Simulation summary

hydroxylated (0001) surface of α-Al2O3 with a bridging OH density of 15.3 nm⁻², reaction Cr(CO)6 → Cr(CO)5* + CO (neutral ligand's displacement), lateral cell area of 1.37 nm² by transition-state theory on ωB97M-V//r²SCAN+rVV10 (remark: not checked against measurements; the saddle may be that of another motion) → log10 k_ads→TS (k in s⁻¹) at 300 °C 1.4, log10 k_ads→TS (k in s⁻¹) at 400 °C 3.2
β-Si3N4(0001) (NH2: 6.0/nm², NH: 6.0/nm²), reaction B-N-H* + Ti(NMe2)4 → B-N-Ti(NMe2)3* + HNMe2 (next cycle's ligand exchange; following N-H* + BCl3 → N-BCl2* + HCl and then N-BCl2* + NH3 → N-BCl(NH2)* + HCl and then N-BCl(NH2)* + NH3 → N-B(NH2)2* + HCl; the grafted B is bonded to one NH of the surface), lateral cell size 1.50 nm² by transition-state theory on r²SCAN+rVV10 (remark: this method missed its lab check on barriers) → log10 surface reaction rate constant (s⁻¹, from the adsorbed state, 100 °C) 5.5, log10 surface reaction rate constant (s⁻¹, from the adsorbed state, 200 °C) 6.9, log10 surface reaction rate constant (s⁻¹, from the adsorbed state, 300 °C) 7.8, log10 surface reaction rate constant (s⁻¹, from the adsorbed state, 400 °C) 8.5
F-terminated α-quartz SiO2(0001) (9.7 F/nm²), etch step (*O)2SiF2 + HF(g) + NH3(g) → (*O)SiF3 + *OH + NH3(g) (HF breaking the Si-O back bond, with NH3 as the proton's relay), 1.44 nm² slab model by transition-state theory on r²SCAN+rVV10 (remark: this method missed its lab check on barriers; a barrierless path may exist; a higher saddle may lie on the way; the products lie above the transition state; the saddle covers only a later part of the step) → log₁₀ k at 25 °C (barrier crossing from the start of the path, k in s⁻¹) 10.7, log₁₀ k at 250 °C (barrier crossing from the start of the path, k in s⁻¹) 11.6, log₁₀ k at 600 °C (barrier crossing from the start of the path, k in s⁻¹) 12.1
hydroxyl-terminated hexagonal La2O3(0001) with a surface OH density of 10.0 nm⁻², reaction O-AlMe2* + H2O → O-AlMe(OH)* + CH4 (co-reactant's ligand exchange; following O-H* + AlMe3 → O-AlMe2* + CH4; the grafted Al is bonded to one O and one OH of the surface), lateral cell area of 1.20 nm² by transition-state theory on ωB97M-V//r²SCAN+rVV10 (remark: r2SCAN+rVV10 missed its lab check on barriers; a higher saddle may lie on the way; the barrier may be largely the molecule's release from another site) → log10 k_ads→TS (k in s⁻¹) at 400 °C 4.7